Computed values

silicon, C–Zn complex (C_Si–Zn_Si), charge state 0, C_3v symmetry / r2SCAN (remark: another spin is lower in r2SCAN) / mean distance from C to 3 Si neighbours (for the defect's C, 64-site cell, one k-point): 1.953 Å / net spin moment: 2 μB